First-principles data

Formula; Symmetry; Functional; Result; observed
Ag₂NbO₃; P2₁/c; r2SCAN+rVV10; "density 7.53 g/cm³; energy above competing phases 1 meV/atom; cohesive energy 5.38 eV/atom; states at Fermi level 0.06 per eV per atom"; -
Lu₂TiO₅; I4̄; r2SCAN+U; formation energy -3.74 eV per atom; -
ScWP₂; P1̄; r2SCAN+rVV10; formation energy -0.92 eV per atom; -
CaCu5-type GdFe5; P6/mmm; DFT (r2SCAN); "largest atomic moment 7.41 μB; magnetisation 0.65 T; size of the spin polarisation at Fermi level 62 %; lead of parallel spins over the best other order -92 meV per magnetic atom"; saturation magnetisation = 0.45 T (CaCu5 type, 298 K)
VCrGe₂; Cmmm; DFT (r2SCAN); "density 6.30 g/cm³; energy above competing phases 85 meV/atom; cohesive energy 4.07 eV/atom; states at Fermi level 0.43 per eV per atom"; -
FeRhO₃; P6₃/mmc; r2SCAN+U; computed band gap 0.98 eV; -
PmUSn3; Pmmn; DFT (r2SCAN); "density 8.81 g/cm³; energy above competing phases 8 meV/atom; states at Fermi level 0.55 per eV per atom"; -
Rb₂CuVO₄; P2₁/c; DFT (r2SCAN); formation energy -2.06 eV per atom; -